When vacancy-mediated migration of Mn in RuTi (Pm$\bar{3}$m, no. 221) (substitutional on the Ti site, paired with a Ti vacancy, chemical potentials limited by the elemental phases or spontaneous vacancy formation, competing compounds neglected) is calculated with PBEsol on r2SCAN geometries (remark: the same calculation in r2SCAN missed its lab check; may not be converged with the cell's size; an upper bound; a lower path may be missing; diffusion in real samples may be far faster), the Q with thermal equilibrium vacancies (Ru-rich limit) is 5.00 eV and the Q with thermal equilibrium vacancies (Ti-rich limit) is 6.51 eV.
When vacancy-mediated migration of Cd in Ti$_3$SiC$_2$ (P6$_3$/mmc, no. 194) (substitutional on the Si site, paired with V_Si) is calculated with r2SCAN (remark: this method missed its lab check; diffusion in real samples may be far faster), the Q with thermal equilibrium vacancies (relative to bulk Si) is 2.88 eV.
When vacancy-mediated migration of Nb in ScAl (Pm$\bar{3}$m, no. 221) (substitutional on the Al site, paired with an Al vacancy, chemical potentials limited by the elemental phases or spontaneous vacancy formation, competing compounds neglected) is calculated with PBEsol on r2SCAN geometries (remark: the same calculation in r2SCAN missed its lab check; the whole cell distorts, so it may depend on the cell's size; an upper bound; diffusion in real samples may be far faster), the Q with thermal equilibrium vacancies (Sc-rich limit) is 3.48 eV and the Q with thermal equilibrium vacancies (Al-rich limit) is 4.41 eV.
We ran RPBE on r2SCAN geometries on Zr migration by the vacancy mechanism in NiAl (Pm-3m) (starting from Zr on Ni's site and a vacancy of Ni, whose lowest pair has Zr moved to Al's site, rich limits set by the pure elements or spontaneous vacancies, ignoring other compounds) (remark: the same calculation in r2SCAN missed its lab check; an upper bound; diffusion in real samples may be far faster) and found that its Q with thermal equilibrium vacancies (Ni-rich limit) is 3.16 eV and its Q with thermal equilibrium vacancies (Al-rich limit) is 2.11 eV.